rev-vdW-DF2 run on hydroxylated α-Al2O3(0001) (15.3 bridging OH/nm²), band of the skeletal bend at CH bonded to two C (the 3rd highest in wavenumber of 4 such; one mode per cell) at the reacting site after the step O-H* + SiPh(OMe)3 → O-SiPh(OMe)2* + MeOH, 1.4 nm² cell (remark: such values missed their lab check in r2SCAN+rVV10; the product may have lower forms) finished: harmonic wavenumber = 612 cm-1
PBEsol run on Cu2Al3 (P-3m1), complex of an oxygen interstitial defect and a missing aluminum atom, vacancy on the 2d Al site (remark: not checked against measurements; a lower pair with a displaced host atom isn't counted; only metastable, as the same atoms are lower as a pair) finished: formation energy relative to that of O's most stable site (extreme Cu-rich limit, where a native defect costs no energy) = 1.25 eV, formation energy relative to that of O's most stable site (extreme Al-rich limit, where a native defect costs no energy) = 1.71 eV, formation energy relative to that of O's most stable site (chemical potentials midway between their two extremes) = 1.38 eV
HSE06-D3(BJ)//r2SCAN+rVV10 run on NiF2(110), reaction Ni* + 2 F* + Si(CH3)3(OCH3)(g) → Ni vacancy + NiF(OCH3)(g) + SiF(CH3)3(g) at a top Ni atom (originally bonded to 5 F), 1.20 nm² cell (remark: r2SCAN+rVV10 missed its lab check on which materials etch) finished: overall reaction energy per atom removed = 4.75 eV
harmonic transition-state theory on RPBE//rev-vdW-DF2 run on reaction TaH3Cp2* → TaH3(Cp)* + (Cp)* on N-terminated ε-TaN(10-11) (remark: an adsorbate's ring lies on the surface, and has nearly left its metal; it probably has a faster way to split) finished: log10 of the forward rate constant in s⁻¹ (200 °C) = 9.0, log10 of the forward rate constant in s⁻¹ (300 °C) = 9.8, log10 of the forward rate constant in s⁻¹ (400 °C) = 10.4
transition-state theory on r2SCAN+rVV10 run on porous OSG low-k dielectric (SiCOH) with Si:CH3 = 3:2 (represented by Si27C18O45H54), reaction Si-CH3 + CH3OH → Si-OCH3 + CH4 of one molecule with one Si-CH3 bond, at one 1.83 Å bond picked as typical, with the attacked Si bonded to 3 O and 1 C, and the leaving C to 3 H and 1 Si at angles of 110°, 110° and 112° to the bond (remark: not checked against measurements; the glass is a bond-switching model; no tunnelling or back reaction) finished: log10 of the prefactor in s⁻¹ (including the zero-point term, 900 °C) = 12.0
r2SCAN run on IrO2 (P42/mnm), Ti migration by the vacancy mechanism, on Ir's site, paired with a vacancy of Ir (remark: not checked against measurements; a lower path may be missing; activation energies built on it missed their lab check) finished: migration barrier (along [001]) = 5.01 eV, upper bound on the migration barrier (in all three dimensions) = 5.08 eV, top of the highest hop in which the guest moves (above the lowest guest-vacancy pair) = 2.60 eV
RPBE ΔSCF on r2SCAN+rVV10 geometries run on half-monolayer (2×1) phase of O in triply coordinated sites on Mo(110), C atom (in C12H10Co2O6; bonded to 3 C and Co) of reacted dicobalt hexacarbonyl tert-butylacetylene (rearranged), coverage 0.55 per nm² (remark: its lab check passed, but had no case like this; other products may be lower) finished: core-level C 1s binding energy (from the Fermi level, calibrated to one measured line) = 284.50 eV
rev-vdW-DF2 run on bare GeO2(110) in the rutile structure, ordered monolayer of the amine C6H7N (R-NH2 → RNH2*, R = phenyl), 3.74 molecules per nm², 2 per cell (remark: not checked against measurements; sensitive to the slab's thickness; not every molecule is bonded to the surface) finished: reaction energy per molecule (from the uncoated surface and the gas, negative if favourable) = -1.61 eV, reaction energy per area (from the uncoated surface and the gas, negative if favourable) = -6.0 eV/nm²
r2SCAN ΔSCF on r2SCAN+rVV10 geometries run on clean (10-10)-oriented GaN surface, C atom (in C2H5; bonded to 3 H and C; 2.7 Å above the adsorbate-free surface's top heavy atom) of reacted AlEt3 (split into C2H5Al (on Ga and N) and 2 × C2H5 (on Ga)), coverage 1.01 per nm² (remark: its lab check passed, but had no case like this; other products may be lower) finished: core-level C 1s binding energy (from the vacuum level of the adsorbate-free surface, calibrated to one measured line) = 289.26 eV
ωB97M-V/SMD//B3LYP-D4 run on Si nitride Si-N scission by NH3 (Si(OH)3-NH2 cluster, aqueous phase), 3 further explicit waters, etchant at 1 mol/L, associative path (remark: this method missed its lab check; ωB97M-V's Si-N barriers are far below those from measured etch rates) finished: gas-phase electronic part of the Gibbs energy barrier at 25 °C = -9.9 kJ/mol, continuum solvation part of the Gibbs energy barrier at 25 °C = -11.2 kJ/mol, zero-point part of the Gibbs energy barrier at 25 °C = 17.9 kJ/mol, thermal enthalpy part of the Gibbs energy barrier at 25 °C = -3.4 kJ/mol, entropic (-TΔS) part of the Gibbs energy barrier at 25 °C = 57.4 kJ/mol
rev-vdW-DF2 run on outward migration of fluorine at the Si-terminated (112) face of tetragonal MoSi2, the most weakly bound atom of an adsorbed layer of 9.7 F atoms/nm² (8 per cell), with the others left on the surface, from its most stable site 2.15 to 4.3 Å deep to that up to 2.15 Å deep (remark: not checked against measurements; a whole plane shifted sideways, so it may depend on the slab's size; a lower route may have been missed) finished: overall barrier (without zero-point energy) = 0.52 eV, zero-point correction to the barrier = -0.02 eV, rate prefactor (300 °C) = 6.6e+12 s⁻¹
r2SCAN ΔSCF on r2SCAN+rVV10 geometries run on monoclinic HfO2(-111) hydroxylated to 2.3 bridged and 2.3 terminal OH groups/nm², Cl atom (bonded to Si, and to Hf of the surface) of intact adsorbed SiCl2, coverage 0.76 per nm² (remark: not checked against measurements; at best metastable, as a reacted form is lower) finished: core-level Cl 2p3/2 binding-energy shift (relative to Cl bonded to Si in gaseous SiCl2) = -2.55 eV, initial-state part of the Cl 2p3/2 shift (relative to Cl bonded to Si in gaseous SiCl2) = -1.06 eV, final-state (screening) part of the Cl 2p3/2 shift (relative to Cl bonded to Si in gaseous SiCl2) = -1.49 eV
r2SCAN+rVV10 run on short-circuited TiN(111)/Pca2_1-HfO2(001)/TiN(111) heterostructure with each electrode terminated by its Ti plane, 8 cation planes thick, rock-salt TiN strained to fit the film, abrupt single-domain model, polarization counted from cubic fluorite, with 1/2 O added for each outermost cation at its top interface, polarized away from the top interface (remark: not checked against measurements) finished: out-of-plane polarization in the film's middle as a share of the bulk's = 104 %
RPBE//rev-vdW-DF2 run on NO adsorbed on Al-terminated Ni2Al3(10-11) (remark: the same calculation in rev-vdW-DF2 missed its lab check) finished: adsorption energy (negative if bound) = -3.30 eV, formation energy (against NH3(g), H2O(g) and H2(g)) = 0.79 eV
ωB97X-D3(BJ) run on the gas-phase ligand exchange MoH2(EtCp)2 + SiH2Cl2 → MoH(EtCp)2Cl + SiH3Cl finished: Mo-Cl distance (new bond in the first product) = 2.46 Å, Mo-Cl Mayer bond order (new bond in the first product) = 0.81, Hirshfeld charge on the Mo in the first product = 0.43 e, Si-H distance (new bond in the second product) = 1.48 Å, Si-H Mayer bond order (new bond in the second product) = 0.95, Hirshfeld charge on the Si in the second product = 0.34 e
RPBE//rev-vdW-DF2 run on the reaction Ni(CH2CHCH2)(Cp)* → Ni(CH2CHCH2)* + (Cp)* on Ni-terminated δ-Ni2Si(100) (axes b < a < c) precovered with 7.6 H per nm², 1.05 nm² cell (remark: the layer rearranges into a higher form than its reference, and a lower one may exist; an adsorbate's ring lies on the surface, and has nearly left its metal; the reactant is unbound in this method, so this means little) finished: activation barrier from the adsorbed reactant = 0.06 eV